Computed values

When ZnVO3 (Cmcm) is calculated with r²SCAN+U (remark: the magnetic order is undecided), the largest atom-resolved magnetic moment is 0.73 Bohr magnetons, the magnetisation μ_0M is 0.17 T and the energetic preference for ferromagnetism over the lowest-lying alternative ordering is 0.0 meV per magnetic atom.